First-principles data

SrSCl (Immm) by AMSET without the carriers' screening of phonons (r²SCAN's bands fitted to HSE06's, with spin-orbit coupling) => hole mobility at 600 K (AMSET) 1 cm2/V·s, AMSET power factor S²σ at optimal hole doping at 600 K 1.6 μW/(cm K²), thermoelectric power from AMSET for 10¹⁹ holes/cm³ at 600 K 492 uV/K, figure of merit zT at 600 K and optimal hole doping, using an assumed value of κ_l 0.09, second-best-axis μ_p at 600 K computed with AMSET 1 cm2/V·s, hole POP scattering rate at 600 K (undoped crystal) 985.6 per ps
AgGaTeSe (I212121) by AMSET without the carriers' screening of phonons (r²SCAN's bands fitted to HSE06's, with spin-orbit coupling) => hole mobility at 600 K (AMSET) 29 cm2/V·s, AMSET power factor S²σ at optimal hole doping at 600 K 12.0 μW/(cm K²), thermoelectric power from AMSET for 10¹⁹ holes/cm³ at 600 K 367 uV/K, figure of merit zT at 600 K and optimal hole doping, using an assumed value of κ_l 0.50, second-best-axis μ_p at 600 K computed with AMSET 30 cm2/V·s, hole POP scattering rate at 600 K (undoped crystal) 86.2 per ps
Au4SnO4 (P42/n) by AMSET without the carriers' screening of phonons (r²SCAN's bands fitted to HSE06's, with spin-orbit coupling) => hole mobility at 600 K (AMSET) 4 cm2/V·s, AMSET power factor S²σ at optimal hole doping at 600 K 7.5 μW/(cm K²), thermoelectric power from AMSET for 10¹⁹ holes/cm³ at 600 K 517 uV/K, figure of merit zT at 600 K and optimal hole doping, using an assumed value of κ_l 0.37, second-best-axis μ_p at 600 K computed with AMSET 5 cm2/V·s, hole POP scattering rate at 600 K (undoped crystal) 140.4 per ps
As2S5 (Fdd2) by AMSET without the carriers' screening of phonons (r²SCAN's bands fitted to HSE06's, with spin-orbit coupling) => hole mobility at 600 K (AMSET) 2 cm2/V·s, AMSET power factor S²σ at optimal hole doping at 600 K 3.8 μW/(cm K²), thermoelectric power from AMSET for 10¹⁹ holes/cm³ at 600 K 503 uV/K, figure of merit zT at 600 K and optimal hole doping, using an assumed value of κ_l 0.21, second-best-axis μ_p at 600 K computed with AMSET 3 cm2/V·s, hole POP scattering rate at 600 K (undoped crystal) 313.5 per ps
KSnSb (P63mc) by AMSET without the carriers' screening of phonons (r²SCAN's bands fitted to HSE06's, with spin-orbit coupling) => hole mobility at 600 K (AMSET) 74 cm2/V·s, AMSET power factor S²σ at optimal hole doping at 600 K 11.9 μW/(cm K²), thermoelectric power from AMSET for 10¹⁹ holes/cm³ at 600 K 294 uV/K, figure of merit zT at 600 K and optimal hole doping, using an assumed value of κ_l 0.49, second-best-axis μ_p at 600 K computed with AMSET 24 cm2/V·s, hole POP scattering rate at 600 K (undoped crystal) 63.8 per ps
Sr3Ga2P4 (C2/c) by AMSET without the carriers' screening of phonons (r²SCAN's bands fitted to HSE06's, with spin-orbit coupling) => hole mobility at 600 K (AMSET) 21 cm2/V·s, AMSET power factor S²σ at optimal hole doping at 600 K 3.7 μW/(cm K²), thermoelectric power from AMSET for 10¹⁹ holes/cm³ at 600 K 288 uV/K, figure of merit zT at 600 K and optimal hole doping, using an assumed value of κ_l 0.19, second-best-axis μ_p at 600 K computed with AMSET 12 cm2/V·s, hole POP scattering rate at 600 K (undoped crystal) 166.5 per ps
Mg3TeSe2 (Cmc21), temperature: 600, bands: hse06, carriers: holes, doping: 19 by AMSET without the carriers' screening of phonons (r²SCAN's bands fitted to HSE06's, with spin-orbit coupling) => hole mobility at 600 K (AMSET) 2 cm2/V·s, second-best-axis μ_p at 600 K computed with AMSET 1 cm2/V·s, fraction of hole scattering due to polar phonons in the pure crystal at 600 K 88 %, hole POP scattering rate at 600 K (undoped crystal) 319.8 per ps, AMSET-calculated mobility at 600 K for a hole concentration of 10¹⁹ cm⁻³ 2 cm2/V·s, AMSET electrical conductivity at 600 K for a hole concentration of 10¹⁹ cm⁻³ 3 S/cm
chalcopyrite CuAlSe2, temperature: 600, carriers: holes, doping: 19 by AMSET, without screening, in r²SCAN with spin-orbit coupling => hole mobility at 600 K (AMSET) 12 cm2/V·s, thermoelectric power from AMSET for 10¹⁹ holes/cm³ at 600 K 469 uV/K, AMSET power factor S²σ at optimal hole doping at 600 K 16.0 μW/(cm K²)
Sr3In2P4 (Pnnm) by AMSET without the carriers' screening of phonons (r²SCAN's bands fitted to HSE06's, with spin-orbit coupling) => hole mobility at 600 K (AMSET) 14 cm2/V·s, AMSET power factor S²σ at optimal hole doping at 600 K 5.9 μW/(cm K²), thermoelectric power from AMSET for 10¹⁹ holes/cm³ at 600 K 363 uV/K, figure of merit zT at 600 K and optimal hole doping, using an assumed value of κ_l 0.29, second-best-axis μ_p at 600 K computed with AMSET 11 cm2/V·s, hole POP scattering rate at 600 K (undoped crystal) 185.7 per ps
LaPN2 (C2/c) by AMSET without the carriers' screening of phonons (r²SCAN's bands fitted to HSE06's, with spin-orbit coupling) => hole mobility at 600 K (AMSET) 2 cm2/V·s, AMSET power factor S²σ at optimal hole doping at 600 K 6.6 μW/(cm K²), thermoelectric power from AMSET for 10¹⁹ holes/cm³ at 600 K 518 uV/K, figure of merit zT at 600 K and optimal hole doping, using an assumed value of κ_l 0.31, second-best-axis μ_p at 600 K computed with AMSET 3 cm2/V·s, hole POP scattering rate at 600 K (undoped crystal) 429.9 per ps
HgZn3S4 (Pmn21) by AMSET without the carriers' screening of phonons (r²SCAN's bands fitted to HSE06's, with spin-orbit coupling) => hole mobility at 600 K (AMSET) 6 cm2/V·s, AMSET power factor S²σ at optimal hole doping at 600 K 9.5 μW/(cm K²), thermoelectric power from AMSET for 10¹⁹ holes/cm³ at 600 K 453 uV/K, figure of merit zT at 600 K and optimal hole doping, using an assumed value of κ_l 0.38, second-best-axis μ_p at 600 K computed with AMSET 5 cm2/V·s, hole POP scattering rate at 600 K (undoped crystal) 281.0 per ps
skutterudite Ge3Ir2S3 by AMSET without the carriers' screening of phonons (r²SCAN's bands fitted to HSE06's, with spin-orbit coupling) => hole mobility at 600 K (AMSET) 137 cm2/V·s, AMSET power factor S²σ at optimal hole doping at 600 K 8.9 μW/(cm K²), thermoelectric power from AMSET for 10¹⁹ holes/cm³ at 600 K 212 uV/K, figure of merit zT at 600 K and optimal hole doping, using an assumed value of κ_l 0.39, second-best-axis μ_p at 600 K computed with AMSET 136 cm2/V·s, hole POP scattering rate at 600 K (undoped crystal) 48.1 per ps
Ga4SnSb2Se (I-42m) by AMSET without the carriers' screening of phonons (r²SCAN's bands fitted to HSE06's, with spin-orbit coupling) => hole mobility at 600 K (AMSET) 116 cm2/V·s, thermoelectric power from AMSET for 10¹⁹ holes/cm³ at 600 K 349 uV/K, second-best-axis μ_p at 600 K computed with AMSET 110 cm2/V·s, hole POP scattering rate at 600 K (undoped crystal) 28.7 per ps, fraction of hole scattering due to polar phonons in the pure crystal at 600 K 83 %, AMSET electrical conductivity at 600 K for a hole concentration of 10¹⁹ cm⁻³ 132 S/cm
AgCuZnSiTe4 (I-4) by AMSET without the carriers' screening of phonons (r²SCAN's bands fitted to HSE06's, with spin-orbit coupling) => hole mobility at 600 K (AMSET) 95 cm2/V·s, AMSET power factor S²σ at optimal hole doping at 600 K 22.0 μW/(cm K²), thermoelectric power from AMSET for 10¹⁹ holes/cm³ at 600 K 316 uV/K, figure of merit zT at 600 K and optimal hole doping, using an assumed value of κ_l 0.68, second-best-axis μ_p at 600 K computed with AMSET 98 cm2/V·s, hole POP scattering rate at 600 K (undoped crystal) 36.1 per ps
K2GeSe4 (P21/c) by AMSET without the carriers' screening of phonons (r²SCAN's bands fitted to HSE06's, with spin-orbit coupling) => hole mobility at 600 K (AMSET) 0.0 cm2/V·s, AMSET power factor S²σ at optimal hole doping at 600 K 0.5 μW/(cm K²), thermoelectric power from AMSET for 10¹⁹ holes/cm³ at 600 K 516 uV/K, figure of merit zT at 600 K and optimal hole doping, using an assumed value of κ_l 0.03, second-best-axis μ_p at 600 K computed with AMSET 0.0 cm2/V·s, hole POP scattering rate at 600 K (undoped crystal) 762.5 per ps
Ba3Ir(CN)3 (P63/m) by AMSET without the carriers' screening of phonons (r²SCAN's bands fitted to HSE06's, with spin-orbit coupling) => hole mobility at 600 K (AMSET) 1 cm2/V·s, AMSET power factor S²σ at optimal hole doping at 600 K 3.9 μW/(cm K²), thermoelectric power from AMSET for 10¹⁹ holes/cm³ at 600 K 544 uV/K, figure of merit zT at 600 K and optimal hole doping, using an assumed value of κ_l 0.21, second-best-axis μ_p at 600 K computed with AMSET 1 cm2/V·s, hole POP scattering rate at 600 K (undoped crystal) 699.3 per ps